Calculated properties

crystal  case  method  remark  energy of the molecular precursor state relative to the gas-phase molecule plus the empty glass [eV]
Si₂N₂O glass  reaction Si-O + HF → Si-F + H-O of one molecule with one Si-O bond, at one 1.63 Å bond picked for a low transition state, with the attacked Si bonded to 3 O and 1 N, and the leaving O to 2 Si at an angle of 120° to the bond  PBE0-D3(BJ) on r2SCAN+rVV10 geometries  not checked against measurements; a learned potential made the glass  -0.48
amorphous SiBCN with 8% H (modelled as Si28B24N54C8H10)  reaction Si-C + H2O → Si-OH + H-C of one molecule with one Si-C bond, at one 1.82 Å bond picked for a low transition state, with the attacked Si bonded to 3 N and 1 C, and the leaving C to 1 B and 2 Si at angles of 106° and 133° to the bond  r2SCAN+rVV10  not checked against measurements; the glass is a bond-switching model; other bonds change too; this glass's gap and easiest reactions may be those of defects; counted from a lower form of the glass  -0.70
porous organosilica glass (SiCOH) with Me/Si = 2/3 (simulation cell: Si₂₇C₁₈O₄₅H₅₄)  reaction Si-O + H2 → Si-H + H-O of one molecule with one Si-O bond, at one 1.61 Å bond picked as typical, with the attacked Si bonded to 4 O, and the leaving O to 2 Si at an angle of 143° to the bond  rev-vdW-DF2 on r2SCAN+rVV10 geometries  not checked against measurements; the glass is a bond-switching model  -0.08
SiO₂ glass  reaction Si-O + H2S → Si-SH + H-O of one molecule with one Si-O bond, at one 1.62 Å bond picked as typical, with the attacked Si bonded to 4 O, and the leaving O to 2 Si at an angle of 128° to the bond  rev-vdW-DF2 on r2SCAN+rVV10 geometries  not checked against measurements; a learned potential made the glass  0.58
Si₃₂C₁₆O₄₈H₃₂ model of organosilicate glass (SiCOH) in which one bridge in four is CH₂  reaction Si-O + H2O → Si-OH + H-O of one molecule with one Si-O bond, at one 1.62 Å bond picked for a low product, with the attacked Si bonded to 4 O, and the leaving O to 2 Si at an angle of 162° to the bond  r2SCAN+rVV10  not checked against measurements; the glass is a bond-switching model  -0.44
hydrogenated amorphous silicon nitride (SiN:H) with 20% H (modelled as Si44N62H26)  reaction Si-H + NH3 → Si-NH2 + H2 of one molecule with one Si-H bond, at one 1.48 Å bond picked as typical, with the attacked Si bonded to H at 1.48, N at 1.73, N at 1.74 and N at 1.81 Å, and the leaving H to 1 Si  r2SCAN+rVV10  not checked against measurements; the glass is a bond-switching model; includes a lasting rearrangement of the glass  -0.23
GeO₂ glass  reaction Ge-O + HF → Ge-F + H-O of one molecule with one Ge-O bond, at one 1.73 Å bond picked for a low transition state, with the attacked Ge bonded to 4 O, and the leaving O to 2 Ge at an angle of 130° to the bond  r2SCAN+rVV10  not checked against measurements; a learned potential made the glass  -0.70
phosphosilicate glass with one P to eight Si (modelled as Si32P4O74)  reaction P-O + H2 → P-H + H-O of one molecule with one P-O bond, at one 1.55 Å bond picked as typical, with the attacked P bonded to 4 O, and the leaving O to 1 P and 1 Si at an angle of 145° to the bond  r2SCAN on r2SCAN+rVV10 geometries  not checked against measurements; the glass is a bond-switching model  0.26